Calculated properties

1. Fe4DyLa3O12 (Pm, #6): r2SCAN linear response, mean field mean-field Néel temperature T_N from linear-response theory 878 K
2. Mn3CrTe4 (I-42m): r2SCAN+rVV10 formation energy from the elements -0.44 eV/atom
3. MoSi2N4 (P-6m2, #187): HSE06 calculated band-gap energy 2.26 eV; vs measured: MoSi2N4 (P-6m2): band gap 1.94 eV (film, 2D layer grown by CVD)
4. MoTaSr2O6 (Fm-3m, #225): r2SCAN+U formation energy from the elements -3.08 eV/atom
5. NaGeB3 (R-3m, #166): r2SCAN ε_elec from r2SCAN 7.12
6. Mo2VC2 (C2/m, #12): r2SCAN K0 287 GPa
7. BeB2 (R-3m): PBE formation energy from the elements 0.06 eV/atom; vs measured: BeB2 (phase not stated): formation enthalpy -15.5 kcal/mol, or -0.224 eV/atom (298 K)
8. V2KO4 (Pmmn, #59): r2SCAN+U (remark: the magnetic order is undecided) net spin moment 0.43 μ_B/atom
9. Be2SiON2 (I-4m2): derived from r2SCAN and from AFQMC on cohesion (with the RPA's size correction) E_coh/V (AFQMC) 0.760 eV/Å³
10. Mn2Cu3Li3O10 (C2/m, #12): r2SCAN+U net spin moment 0.00 μ_B/atom
11. cotunnite-type plumbous bromide (Pnma, #62): r2SCAN+rVV10 density 6.73 g/cm^3, energy relative to the most stable decomposition products -393 meV/atom, cohesion energy 3.08 eV/atom; vs measured: density 6.7 g/cm³, cohesive energy 2.42 eV per atom (heats of formation)
12. YPO4 (Cmcm): r2SCAN density 4.21 g/cm^3, cohesion energy 6.42 eV/atom; vs measured: YPO4 (xenotime (zircon type), I41/amd): density 4.307 g/cm³ (299 K, X-ray diffraction)
13. LiNbO2 (P63/mmc): r2SCAN density 5.62 g/cm^3, energy relative to the most stable decomposition products 57 meV/atom, cohesion energy 5.97 eV/atom
14. CuCo(TeO3)2 (P21/c): r2SCAN maximum altermagnetic spin splitting 0.18 eV, avg. altermagnetic splitting ΔE_avg 0.022 eV, stabilization energy of the best altermagnetic state over the best non-altermagnetic state 1.6 meV per magnetic atom
15. Al4Cs2O7 (C2, #5): r2SCAN net spin moment 0.00 μ_B/atom
16. T-lanthanum copper oxide (I4/mmm, #139): r2SCAN+rVV10 formation energy from the elements -2.92 eV/atom